First-principles data

* GeSe2 in I-42d, no. 122, (110)-oriented surface, 12.8 Å film: LDA electron affinity 4.8 eV
* In5P3Bi2 in I-4m2, (100) surface, 4.4 Å film: revPBE electron affinity 3.3 eV
* Sn2PtS3Se3, neutral vacant Se site (VSe) (site 1 of 3) in a sheet, 27-atom cell: PBE (remark: doubtful) electron affinity 4.7 eV
* AlGaPAs in Pmc21, (010) surface, 6.8 Å film: PBEsol electron affinity 4.0 eV
* Bi3SbSe3Te3, two-dimensional crystal: r2SCAN (remark: doubtful) electron affinity 4.6 eV
* MoWS2Se2, sheet: revPBE (remark: doubtful) electron affinity 4.0 eV
* InAl2Sb3 in P3m1, no. 156, (11-20)-oriented surface, 4.5 Å film: LDA electron affinity 3.7 eV
* AgCuCl2 in P3m1, no. 156, (11-20)-oriented surface, 7.9 Å film: PBEsol electron affinity 4.2 eV
* ordered As2Se2.5S0.5, two-dimensional crystal: HSE06 electron affinity 3.5 eV
* orthorhombic ZnSiN2, (100)-oriented surface, 5.2 Å film: AM05 electron affinity 3.1 eV
* ordered Mg0.5Zn0.5Te in P3m1, no. 156, (11-20)-oriented surface, 4.5 Å film: HSE06@PBE electron affinity 2.8 eV
* Li2TaNbO6 in R-3, no. 148, (11-20)-oriented surface, 5.2 Å film: PBE (remark: doubtful: the cells may differ in a second way, such as a distortion that only some of them made, so their differences needn't come from the stated change) electron affinity 3.0 eV